Formula; Case; Method; Remark; Result
cleavage of the Si-C bond of SiF3-CH2Cl by water in aqueous solution, with SiF3-CH2Cl as a cluster model of a low-k film as made or after a plasma; associative mechanism, in pure water, 3 extra water molecules treated explicitly; r²SCAN-D4/SMD//B3LYP-D4; this method missed its lab check; "free energy of intermediate 1 (adduct) at 25 °C with respect to the separated reactants 8.1 kJ mol⁻¹; ΔG(IM2) relative to isolated reactants (adduct, T = 25 °C) 8.6 kJ mol⁻¹; Gibbs free energy of TS3 relative to separated reactants, Si-C cleavage with H transfer, at 25 °C 118.1 kJ mol⁻¹; relative Gibbs energy of the post-reaction complex (25 °C, separated reactants as zero) -91.5 kJ mol⁻¹"
H2O2-induced Zr–N bond breaking without O–O dissociation at an oxidized zirconium nitride surface in water (cluster model: ZrF3-NHZr(OH)3); 3 additional explicit water molecules, 1 M etchant, pathway in which the metal first binds the incoming group; LC-ωPBE-D3(BJ)/SMD//B3LYP-D4; "this method missed its lab check; includes the metal's uptake of water; the metal may hold too few waters; forms with a further bridge, which can be much lower, were left out"; "Gibbs free energy of the first intermediate (bond intact, new non-water ligand on the metal) relative to the separated reactants at 25 °C -164.3 kJ mol⁻¹; ΔG(separated reactants → Int2) at 25 °C, with the bond still intact and a new ligand other than water on the metal -189.7 kJ mol⁻¹; TS3 free energy vs. free reactants (H transfer with Zr-N bond rupture, 25 °C) -121.1 kJ mol⁻¹"
aqueous SiF3-OSiH3 + HF2⁻ reaction (Si–O cleavage, SiO2 cluster model); no extra explicit H2O, [etchant] = 1 M, associative mechanism; LC-ωPBE-D3(BJ)/SMD//B3LYP-D4; "this method missed its lab check; with so few waters the separated reactants lie too high, so the etchant seems too reactive"; "free energy of intermediate 1 (adduct) at 25 °C with respect to the separated reactants -23.8 kJ mol⁻¹; free energy of the second transition state (Si–F bond formation and hydrogen transfer) with respect to the isolated reactants at 25 °C 36.2 kJ mol⁻¹; ΔG(IM2) relative to isolated reactants (adduct, T = 25 °C) -37.2 kJ mol⁻¹; TS3 free energy vs. free reactants (Si-O bond rupture, 25 °C) -25.1 kJ mol⁻¹; relative Gibbs energy of the post-reaction complex (25 °C, separated reactants as zero) -42.3 kJ mol⁻¹"
HF/H3PO4-induced Si–O scission in Si(OSiH3)(OH)F-OSiH3 (a cluster mimicking SiO2) in aqueous medium; reactants plus 3 explicit H2O, preformed etchant complex conc. 1 M, associative mechanism; ωB97M-V/C-PCM//B3LYP-D4; "this method missed its lab check; a structure keeps a stray imaginary mode"; free energy of intermediate 1 (adduct) at 25 °C with respect to the separated reactants 29.4 kJ mol⁻¹